Compound; Symmetry; Case; Functional; Remark; Result
Ga3-coordinated S that takes the place of an N dangling-bond atom near the interface of SiO₂ deposited on polar-face Al₀.₂₅Ga₀.₇₅N; -; 1.1 Å into the Al0.25Ga0.75N from interface 2, the N face, (000-1), of Al0.25Ga0.75N against SiO2; HSE06; "one site in one model; the defect moves or rebonds away from this site; this method missed its lab check"; (+2/0) charge transition level above the VBM of Al₀.₂₅Ga₀.₇₅N 1.22 eV
m-hafnia; -; selenium-on-oxygen substitution, charge +1, spin 1/2, on the O site with 3 Hf at a mean 2.08 Å, about C1 symmetry, nucleus: Hf with 6 O at 2.04 to 2.19 Å and 1 Se at 2.49 Å, 2.49 Å from the atom with the most spin; HSE06; "this charge is never the stable one; the isotropic part lacks core polarization"; "principal component of A(¹⁷⁷Hf) with the smallest absolute value -12.9 MHz; intermediate-magnitude principal value of the ¹⁷⁷Hf hyperfine tensor -13.2 MHz; ¹⁷⁷Hf HFC principal value Aii (greatest in magnitude) -15.0 MHz"
single Rh adatom on the Pt(111) surface; -; -; transition-state theory on PBEsol with r2SCAN+rVV10's prefactor; the same calculation in r2SCAN+rVV10 missed its lab check on barriers; "Γ_hop per path in the easiest direction at 25 °C 1.2e+08 s⁻¹; Γ_hop per path in the easiest direction at 100 °C 8.1e+08 s⁻¹; Γ_hop per path in the easiest direction at 250 °C 7.3e+09 s⁻¹; Γ_hop per path in the easiest direction at 400 °C 2.5e+10 s⁻¹"
zincite (zinc(II) oxide); -; copper-on-zinc substitution adjacent to a gallium-on-zinc substitution, charge +1, spin 1/2, about C1 symmetry, nucleus: O with 4 Zn at 1.97 to 1.98 Å, 4.97 Å from the atom with the most spin; r2SCAN on HSE06 geometries; -; "¹⁷O quadrupole coupling constant -0.50 MHz; atomic spin population (Voronoi partitioning) 0.006 electrons"
aqueous [TiF2(OH)3(H2O)]²⁻; -; octahedral, doublet; B3LYP-D4/C-PCM with no outer waters; -; "bond length r(O-H) at the H bearing the most positive charge 0.970 angstrom; zero-point vibrational energy (ZPVE) 165.3 kJ mol⁻¹; number of atoms coordinated to Ti 6"
Ru₂Si; Pnma, No. 62; freestanding (010) thin film (t = 0.2 nm), 1 atomic layer; PBEsol on rescaled r2SCAN geometries; this method missed its lab check on elements' work functions; electron work function 5.23 eV
iPr-amd adsorbed on Al/Cu-terminated η2-CuAl(001) (axes b < c < a); -; iPr-amd: N,N'-diisopropylacetamidinate; optB88-vdW//rev-vdW-DF2; the same calculation in rev-vdW-DF2 missed its lab check; formation energy taking CH₄(g), NH₃(g) and H₂(g) as reference states 4.23 eV
uncovered GaN(10-10); -; "band of the Ga-N stretch of N bonded to two C and Ga (mixed with the antisymmetric Ga-N stretch of N bonded to three Ga and Si; one mode per cell) at the reacting site after the step SiMe3(NMe2) → SiMe3* + NMe2*, 1.0 nm² cell"; rev-vdW-DF2; the product may have lower forms; avg. bond length (stretching bonds) 1.881 angstrom
amorphous oxide of In and Ga in the atomic ratio 1:2; -; O atom (bonded to 3 Ga at 1.88 to 1.93 Å), defect-free, quenched sample 6; LAK on r2SCAN geometries; "such values missed their lab check; a learned potential made the glass"; ¹⁷O NMR quadrupolar coupling parameter C_Q 5.79 MHz
Ge-doped AlSb (F-43m, 5.4×10²⁰ cm⁻³, 3.12% of Al sites substituted); -; periodic array of neutral dopants, at the undoped r2SCAN+rVV10 lattice, no spin-orbit coupling; TASK on r2SCAN geometries; "not checked against measurements; one dopant per cell can't show mixed charge states"; number of free charge carriers in the host bands per impurity atom 0.00
amorphous phase of ZrO₂; -; reaction Zr-O + H2S → Zr-SH + H-O of one molecule with one Zr-O bond, at one 2.13 Å bond picked as typical, with the attacked Zr bonded to 7 O, and the leaving O to 3 Zr at angles of 123° and 127° to the bond, in the product; r2SCAN+rVV10; "a learned potential made the glass; other bonds change too; the molecule splits at another bond first; the attacked bond doesn't fully break"; "attacked-Zr Bader charge 2.61 e; q_Bader(leaving O) -1.38 e; Bader charge q of the S from the incoming molecule -0.72 e; Bader charge of the transferred hydrogen 0.63 e"
O-precovered Rh(111) (11.9 O per nm²) with adsorbed OOH; -; 1.01 nm² cell; optB88-vdW//rev-vdW-DF2; "the same calculation in rev-vdW-DF2 missed its lab check on clean surfaces; the layer rearranges into a higher form than its reference, and a lower one may exist; an adsorbed state may be short-lived; a bond is so stretched that an adsorbate may be little more than its pieces; includes a transfer of charge that depends on the cell, and is probably overstated"; weakening of adsorption relative to the clean surface (positive if weaker) 0.84 eV
In-Ga-Zn oxide (amorphous, 2:1:3 metal atomic ratio); -; "O atom (of a hydroxyl; neighbours In at 2.16 Å (which has 6 O), In at 2.22 Å (5 O), Zn at 2.28 Å (5 O); H at 0.964 Å; 0.96 Å from the defect) at interstitial H (charge +1; as a hydroxyl; nearest metals In at 2.7 Å, In at 2.8 Å, Zn at 2.8 Å, Zn at 2.8 Å and Ga at 3.1 Å)"; r2SCAN; "such values missed their lab check; a learned potential made the glass; includes a lasting rearrangement of the glass"; "¹⁷O NMR quadrupolar coupling parameter C_Q -6.83 MHz; ηQ 0.42"
nitrogen substituting for silicon with added hydrogen close to the interface between Si₃N₄ and Si(001); -; 2.1 Å into the Si from interface 1; r2SCAN; "one site in one model; includes a wider rearrangement of the stack; not checked against measurements"; "energy required to remove the H atom to a free neutral atom at fixed defect charge +1 2.25 eV; energy required to remove the H atom to a free neutral atom at fixed defect charge 0 3.49 eV; energy required to remove the H atom to a free neutral atom at fixed defect charge -2 2.22 eV; BE relative to gas-phase atomic H (EF − EV = 0 in Si, positive = favorable binding) 3.20 eV; binding energy relative to an isolated H atom with the Fermi level at Si midgap (positive = bound) 3.49 eV; H detachment energy to a free atom (electron chemical potential at the Si conduction band bottom, positive if bound) 3.42 eV"
amorphous oxide of Ga and Zn in the atomic ratio 2:1; -; "O atom (bonded to 1 Ga and 2 Zn; 2.83 Å from the defect) at an O vacancy with one H 2.2 Å away (charge -1; as H on metal; the missing O was bonded to 2 Ga and 1 Zn; the metals nearest to the vacant site are Ga at 1.2 Å, Zn at 1.9 Å, Ga at 2.4 Å, Ga at 2.7 Å and Zn at 3.1 Å)"; HSE06 on r2SCAN geometries; "such values missed their lab check; a learned potential made the glass; metals trap two of the electrons"; ¹⁷O NMR quadrupolar coupling parameter C_Q 5.68 MHz
amorphous In-Ga-Zn oxide (In:Ga:Zn = 2:3:1); -; O atom (bonded to 1 In and 2 Ga at 1.82 to 2.25 Å), defect-free, quenched sample 3; LAK on r2SCAN geometries; "such values missed their lab check; a learned potential made the glass"; ¹⁷O NMR quadrupolar coupling parameter C_Q 5.15 MHz
substitutional F at the O site in a-InGaZnO with In:Ga:Zn = 3:1:1; -; -; r2SCAN; "a learned potential made the glass; not checked against measurements; the sites that gave a value needn't be typical; some of the neutral vacancies are shallow in r2SCAN, and may ionise in a larger cell"; standard deviation over sites of the Fermi level, counted upwards from the conduction band minimum, at which the ion takes two electrons and parts into a neutral O vacancy and a distant ion (charge +1) 0.28 eV
vapor-phase exchange reaction [Zr(N(CH₃)₂)4] + BH₃ → [ZrH(N(CH₃)₂)3] + BH₂N(CH₃)₂; -; -; transition-state theory with Eckart tunneling on ωB97M-V//ωB97X-D3(BJ); "not checked against measurements; in ωB97M-V at 300 °C it's limited by collisions, so only an upper bound; a lower saddle may exist; overstated, as the saddle lies below the reactants; the pair may be trapped as a complex"; "log10 k at 100 °C (high-pressure limit, k in cm³ molecule⁻¹ s⁻¹) -9.2; log10 k at 200 °C (high-pressure limit, k in cm³ molecule⁻¹ s⁻¹) -9.2; log10 k at 300 °C (high-pressure limit, k in cm³ molecule⁻¹ s⁻¹) -9.1; log10 k at 400 °C (high-pressure limit, k in cm³ molecule⁻¹ s⁻¹) -9.1"
the reaction MoH2Cp2(g) + 4 SiCl4(g) + 4 H2(g) → MoSi2(s) + 2 cyclo[CH(SiCl3)CHCHCHCH](g) + 10 HCl(g); -; -; optB88-vdW//rev-vdW-DF2; this method missed its lab check, putting depositions too far uphill; "ΔE_rxn (electronic) 6.51 eV; Gibbs free energy of reaction at 200 °C and 1 bar partial pressure of each gas 4.03 eV; Gibbs free energy of reaction at 300 °C and 1 bar partial pressure of each gas 3.52 eV; Gibbs free energy of reaction at 400 °C and 1 bar partial pressure of each gas 3.00 eV"
α-cristobalite SiO2(101) with 4.9 single silanols per nm²; -; "band of the Ru-O stretch of O bonded to C and Ru (mixed with the skeletal bend at Ru bonded to four O; one mode per cell) at the reacting site after the step O-Ru(C5H5)* + HCOOH → O-Ru(O2CH)* + CpH (earlier: RuCp2 binds at O-H and loses Cp as CpH), 1.6 nm² cell"; PBEsol; "such values missed their lab check in r2SCAN+rVV10; the product may have lower forms; less sure, as it couples to atoms that were held"; ω_harm 409 cm-1
(OH + H)/Si₀.₅Ge₀.₅(100) (Si–OH and Ge–H on each dimer, alternate sides of the row); -; intact adsorbed AlCl3, coverage 0.82 per nm²; r2SCAN on r2SCAN+rVV10 geometries; one random arrangement of the alloy; vacuum-level shift upon adsorption (vs. the adsorbate-free surface) 0.91 eV
MFM capacitor at V = 0 (film: Pca21 HfO₂ (111), both electrodes: Ru (0001)); -; 6 cation planes thick, hcp Ru strained to fit the film, abrupt single-domain model, polarization counted from cubic fluorite, with 1/2 H added for each outermost cation at its top interface, polarized away from the top interface, at the interface that the polarization points away from; r2SCAN+rVV10; not checked against measurements; "height of the first electrode layer above the film's outermost cations 3.05 angstrom; corrugation of the electrode plane nearest the film 0.15 angstrom; Bader charge per unit area of the electrode half nearer the interface 2.37 e/nm²; Bader atomic charge averaged over the film's outermost H atoms -0.31 e; Bader atomic charge averaged over the film's outermost O atoms -1.24 e; maximum protrusion of film hydrogen beyond the film's outermost cations 1.62 angstrom"
TaIr; Pmma, No. 51; -; PBEsol; "not checked against measurements; the lattice has imaginary phonons at 295 K in one or more functionals"; "combined area of the spin-up and spin-down Fermi surfaces 35.4 Å⁻²; mean Fermi velocity vF 5.33 ×10⁵ m/s; DOS at EF 0.717 states/(eV atom)"
reaction Ru(hfac)2(CO)2* → Ru(CF3C(O)CC(CF3)O)(hfac)(CO)2* + H* on Ru(0001) precovered with 15.7 Zn per nm²; -; 1.59 nm² cell, hfac: hexafluoroacetylacetonate; r2SCAN+rVV10//rev-vdW-DF2; "the same calculation in rev-vdW-DF2 missed its lab check on clean surfaces' barriers; the barrier may be too high, as the path starts above the reactants' lowest state"; "ETS − EIS, with the adsorbed reactant as initial state 2.24 eV; TS energy vs. gas-phase reactant 1.60 eV"
reaction Si3H8* → SiH3SiH2SiH2* + H* on Si-terminated MnP-type RhSi(011) (axes b < a < c) precovered with 4.4 CH2CHCH2 per nm²; -; 1.58 nm² cell; rev-vdW-DF2; "this method missed its lab check on clean surfaces' barriers; a bond is so stretched that an adsorbate may be little more than its pieces; the layer rearranges into a higher form than its reference, and a lower one may exist"; reverse activation energy relative to the separately adsorbed products 2.94 eV
clean (100) surface of TiN; -; "C atom (bonded to 2 H and 2 C; one of 2 alike) of intact adsorbed BuNH2, coverage 0.86 per nm²"; r2SCAN ΔSCF on r2SCAN+rVV10 geometries; "not checked against measurements; the hole is probably overscreened in this small cell"; "core-level C 1s binding-energy shift (relative to C bonded to 2 H and 2 C in gaseous BuNH2, a mean over 2 such atoms, after adding the adsorbate-free surface's work function) -1.22 eV; final-state (screening) part of the C 1s shift (relative to C bonded to 2 H and 2 C in gaseous BuNH2, a mean over 2 such atoms, after adding the adsorbate-free surface's work function) -1.94 eV"
theta-aluminum oxide; -; nitrogen-on-oxygen substitution adjacent to a nitrogen-on-oxygen substitution, in its lowest form at each charge; DD-r2SCAN; "the pair may not be bound; its two charges lie on unlike sites or axes; not checked against measurements"; "(0/-2) thermodynamic transition level above the valence band edge 5.11 eV; dε(0/-2)/dP, referenced to the VBM 12 meV/GPa; pressure coefficient of the depth of the (0/-2) charge transition level below the conduction band edge 33 meV/GPa"
hexagonal lanthana; P-3m1, No. 164; silicon-on-lanthanum substitution, charge -1, Cs symmetry, local vibrational mode: the highest of 2, mainly a stretch of O-Si; HSE06 at r2SCAN's lattice; "its lab check passed, but had no case like this; the structure may be metastable in r2SCAN"; harmonic vibrational wavenumber 685 cm-1
zeta-niobium(V) oxide; -; gold-on-niobium substitution; HSE06; "spin-orbit coupling matters here, and is left out; less sure for a partly filled d or f shell; the host's gap is unsure"; "(+4/+3) thermodynamic transition level above the valence band edge 0.56 eV; (+4/+3) thermodynamic transition level below the conduction band edge 3.52 eV; (+3/+2) thermodynamic transition level above the valence band edge 1.18 eV; (+3/+2) thermodynamic transition level below the conduction band edge 2.90 eV; (+2/0) thermodynamic transition level above the valence band edge 1.26 eV; (+2/0) thermodynamic transition level below the conduction band edge 2.82 eV"
a 5-atom Cu cluster on Si(111), with one H on each top Si atom; -; lowest form found, unreacted with the surface; rev-vdW-DF2; "the same calculation in r2SCAN+rVV10 missed its lab check; an atom lies within the surface; includes the cost of raising sunken adatoms to the surface; includes a change of depth between the clusters; a larger cell may hold a lower, longer shape; rests on an intact structure that is metastable against reacting with the surface"; ΔE for detaching one adatom to infinite separation on the surface 0.55 eV
Aurivillius-phase SrBi2Ta2O9; Cmc21; interstitial Cr; G0W0@r2SCAN + r2SCAN relaxation energies; "a lower state may be missing; less sure for a partly filled d or f shell; an unsure finite-size correction; the host's gap is unsure; not converged with the cell's size; not checked against measurements"; (+6/+5) thermodynamic transition level above the valence band edge 1.11 eV
HfSiO4; I41/amd; F on O's site next to N on O's site, charge 0; r2SCAN; -; "Bader charge on a single Hf atom at 3.3 Å from the defect centre 2.69 e; Bader charge on a single Hf atom at 3.4 Å from the defect centre 2.73 e; mean Bader charge per atom for 2 O atoms lying 3.8 Å from the defect center -1.48 e; mean Bader charge per atom for 2 O atoms lying 3.9 Å from the defect center -1.48 e; Bader charge on a single Si atom at 4.7 Å from the defect centre 3.18 e; Bader charge on a single Si atom at 4.9 Å from the defect centre 3.19 e"